First-principles data

Task: estimate the rev-vdW-DF2 result for the fragmentation of adsorbed Hf(N(CH$_3$)$_2$)4 into surface-bound Hf(N(CH$_3$)$_2$)3 and N(CH$_3$)$_2$ species on the (100) face of HfN terminated by hafnium and nitrogen (remark: the program warned about an electronic state).
Answer: r(Hf···N) of the scissile bond in the transition structure 3.54 Å, imaginary frequency of the transition state (magnitude, rigid slab) 137 1/cm, total net Bader charge of the adsorbed species in the TS geometry -0.86 e and zero-point vibrational energy correction to the forward reaction barrier -0.06 eV